First-principles data

triclinic ZrSi2GeO8 in P-1 was studied in GW (G0W0 from PBE), where its calculated lowest direct bandgap equals 4.626 eV.